Simulation summary

According to rev-vdW-DF2//r2SCAN+rVV10, the etch step (*Ge)SiCl3 → *GeCl + SiCl2(g) (SiCl2 leaving) on H-Ge(111) surface with each top Ge atom singly terminated (supercell cross-section 1.25 nm²) (remark: r2SCAN+rVV10 missed its lab check on barriers; the products lie above the transition state; the saddle covers only part of the step) has an Ea of 1.69 eV and an effective barrier (largest energy rise from an earlier to a later state along the pathway, including desorption) of 2.01 eV.
According to rev-vdW-DF2//r2SCAN+rVV10, the reaction O-H* + Ta(OEt)5 → O-Ta(OEt)4* + EtOH (first ligand exchange) on (101) face of α-cristobalite (SiO₂) bearing 4.9 single silanols (≡Si–OH) per square nanometre (slab area 1.63 nm² per cell) (remark: r2SCAN+rVV10 missed its lab check on barriers) has an energy barrier relative to the adsorbed reactants of 0.00 eV, a transition-state energy relative to the separated reactants of -1.51 eV and a reverse barrier from the adsorbed products of 0.38 eV.
According to r2SCAN+rVV10, the reaction O-H* + O-SiCl3* → (O)2SiCl2* + HCl (later ligand exchange; following O-H* + SiCl4 → O-SiCl3* + HCl; the grafted Si is bonded to two O and one OH of the surface) on hydroxylated HfO₂(001) of the monoclinic phase, with 7.6 bridging OH groups per nm² (slab area 1.06 nm² per cell) (remark: this method missed its lab check on barriers; the forward barrier counts from a state in which a bond has already changed) has an energy barrier from an intermediate of 0.91 eV, an Eb,rev from an intermediate state of 0.93 eV and an effective barrier with desorption included (largest climb from any state to a later one along the reaction path) of 1.11 eV.
According to RPBE//r2SCAN+rVV10, the reaction O-H* + SiCl4 → O-SiCl3* + HCl (first ligand exchange) on chlorinated α-Al2O3(0001), with 5.1 terminal Cl and 5.1 bridging OH per nm² (1.37 nm² cell) (remark: r2SCAN+rVV10 missed its lab check on barriers) has an energy barrier relative to the adsorbed reactants of 4.15 eV, a transition-state energy relative to the separated reactants of 4.27 eV, a reverse barrier from the adsorbed products of 1.40 eV and an effective barrier with desorption included (largest climb from any state to a later one along the reaction path) of 4.27 eV.
According to RPBE//r2SCAN+rVV10, the etch step (*Ge)(*Si)GeF2 + HF(g) + H2O(g) → (*Ge)GeF3 + *SiH + H2O(g) (HF breaking the Ge-Si back bond, with H2O as the proton's relay; once the site has reacted with 1 HF) on (2×1)-reconstructed Si₀.₅Ge₀.₅(100) surface with each dimer atom terminated by one hydrogen atom (at the Ge that loses its 2.39 Å bond, starting from F at 1.75 and 1.77 Å, Si at 2.39 Å and Ge at 2.43 Å, 1.22 nm² surface cell) (remark: r2SCAN+rVV10 missed its lab check on barriers; a lower path may exist; one random arrangement of the alloy) has an activation barrier relative to the adsorbed reactants of 2.00 eV, a transition-state energy relative to the separated reactants of 1.70 eV and a reverse barrier from the adsorbed products of 1.46 eV.
According to RPBE//r2SCAN+rVV10, the ligand transfer F* + Hhfac → hfac* + HF, which hands hfac to a top Ga atom (originally bonded to 3 N and 3 F) on GaN(0001) with 75 % F coverage relative to top-layer Ga (1.40 nm^2 surface supercell) (remark: r2SCAN+rVV10 missed its lab check on barriers; a higher saddle may lie on the way; other bonds change too; the polar slab has an unscreened field) has an activation barrier relative to the adsorbed state of 0.17 eV, a reverse barrier from the adsorbed products of 0.87 eV and an overall activation energy with desorption included, taken as the largest climb from any state to a later one of 0.73 eV.
According to rev-vdW-DF2 on r2SCAN+rVV10 geometries, the reaction Si-CH3 + CH3OH → Si-OCH3 + CH4 of one molecule with one Si-CH3 bond in organosilicate glass (SiCOH) with CH3/Si = 1/3 (Si₃₀C₁₀O₅₅H₃₀ model) (at the bond giving the lowest saddle point located) (remark: barely checked against measurements; the glass is a bond-switching model; probably about 0.2 eV too low, to judge by coupled cluster on molecules) has a barrier height from the molecule's lowest-energy configuration adjacent to the bond of 1.77 eV.
According to HSE06-D3(BJ)//r2SCAN+rVV10, the reaction NH3(g) → NH2* + H* (dissociative adsorption; NH2 goes to the In atom and H to the N atom) at two top atoms that face each other across a trough (bare In and bare N) on bare InN(101̄0) surface (periodic surface cell, 1.61 nm²) (remark: r2SCAN+rVV10 missed its lab check on barriers) has an activation barrier relative to the adsorbed state of 0.14 eV, a transition-state energy relative to the separated reactants of -1.31 eV and an Ea,rev of 0.38 eV.